HSE06 hybrid DFT gives cubic RhMo₃ (Pm3̄n) (remark: doubtful: it includes the strain energy of another functional's geometry) a formation energy of 0.0 eV per atom.

rSCAN gives monoclinic Hg₃ZnMg₂Se₃Te₃ (Cm) (remark: doubtful: it includes the strain energy of another functional's geometry) a formation energy of -0.6 eV per atom.

r2SCAN meta-GGA predicts that orthorhombic TiNbC (Pmmn) has a formation energy of -0.7 eV per atom.

r2SCAN+SOC gives monoclinic IrAl₂ (C2/m) a formation energy of -0.6 eV per atom.